## Cu impurity at a coherent Ir(111)–Ru(0001) interface, most stable solute site, one solute atom every 0.77 nm², 1:1 match of surface cells, rotated 0°, Ru strained 0.5% and 0.5% in-plane
DFT-r2SCAN results
remark: an idealized interface, with no sites tried inside the Ru
shortest Cu–Ir interatomic distance involving the solute: 2.71 Å
Cu solute charge from Bader analysis: 0.39 e
V_Voronoi of the Cu solute: 14.2 Å^3